Simulation summary

Calculations on NbCrCa₂O₆ [P2₁/c, No. 14] with r²SCAN+U yield an average Ca vibrational frequency ωav of 208 cm-1, an average Cr vibrational frequency ωav of 319 cm-1, an average Nb vibrational frequency ωav of 261 cm-1 and an average O vibrational frequency ωav of 429 cm-1. With DFT-r2SCAN, we obtain for Cu6SnWS8 [F-43m] (at 600 K) an upper cut-off frequency enclosing 50% of the integrated spectral thermal conductivity κ(ω) for 100 nm grains of 38 cm-1 and an upper cut-off frequency enclosing 90% of the integrated spectral thermal conductivity κ(ω) for 100 nm grains of 75 cm-1. With r²SCAN + spin-orbit coupling, we obtain for conduction electrons in PtO [P4₂/mmc, No. 131] (remark: The undoped crystal's own electrons and holes change the coefficient by 10 μV/K or more up to 10²⁰ per cm³ at 300 K, up to 10²¹ at 600 K and up to 10²¹ at 900 K, and the second set's often at heavier doping and lower temperature too. Those values, of which some even have their sign reversed, hang on the overlap, and on giving electrons and holes the same relaxation time. r2SCAN can close a real gap) a 600 K Seebeck coefficient when doped to 1e+18 carriers per cubic centimeter of 49 μV K⁻¹, a 600 K Seebeck coefficient when doped to 1e+19 carriers per cubic centimeter of 47 μV K⁻¹, a 600 K Seebeck coefficient when doped to 1e+20 carriers per cubic centimeter of 25 μV K⁻¹ and a 600 K Seebeck coefficient when doped to 1e+21 carriers per cubic centimeter of -94 μV K⁻¹. Calculations on VInMg₂O₆ [R3, No. 146] with DFT-r2SCAN (remark: signs depend on the cell's orientation) yield a r33 of 13.4 pm/V, a r13 of 7.61 pm/V, a r51 of 6.44 pm/V, a r41 of -0.52 pm/V, a r11 of 0.39 pm/V and a r22 of 0.26 pm/V. With DFT-r2SCAN, we obtain for ordered Mg₀.₅Hg₀.₂₅Zn₀.₂₅S [I4̄2m, No. 121] (remark: without LO-TO splitting) a highest Γ-point phonon frequency of 349 cm-1. Calculations on ordered Ba₀.₅Sr₀.₅TiO₃ [P4/mmm, No. 123] with DFT-r2SCAN yield an average electronic contribution to the dielectric constant of 5.84. Experimentally, Ba0.5Sr0.5TiO3 (alloy, Pm-3m) has an electronic permittivity of 5.43 (298 K, square of refractive index, film deposited at 25% OMR, refractive index squared). Calculations on LiKSi₂O₅ [P2₁, No. 4] (600 K) with DFT-r2SCAN yield a κ-weighted median phonon group velocity for transport along the least conductive direction of 1.6 km/s and a median τ of heat-carrying phonons along the direction of lowest κ of 0.93 ps. With r²SCAN+rVV10 and HSE06, we obtain for ordered CuGe₀.₇₅Si₀.₂₅O₃ [Pmm2, No. 25] a largest ωLO among the polar modes of 1054 cm-1.